First-principles data

r2SCAN+rVV10 run on Si(100)-(2×1):H with H–Si–Si–H dimers, Sb atom (in Cl2Sb; bonded to 2 Cl, and to Si of the surface) of the adsorbed product of the step Si-H* + SbCl3 → Si-SbCl2* + HCl, at a coverage of 0.85/nm² (remark: the product may have lower forms) finished: shortest Sb–Cl bond length = 2.37 Å, max. Sb-Cl bond distance = 2.38 Å, antimony–silicon bond distance to the surface = 2.63 Å, height above the topmost non-hydrogen atom of the adsorbate-free surface = 2.4 Å